Simulation summary

Crystal  Space group  System  Theory  Median heat-carrier MFP [nm]  Median group velocity v_g of the heat carriers [km s⁻¹]  Median τ_ph (heat carriers) [ps]
2H-copper indium oxide  #194  T = 300 K  r2SCAN  170  2.8  51
chalcopyrite zinc silicon arsenide  #122  T = 300 K  r2SCAN  260  2.8  75
BaCoP2O7  #2  T = 300 K  r²SCAN+U  16  2.5  6.2
Ca5SnS6  #12  T = 300 K  r2SCAN  15  2.8  5.3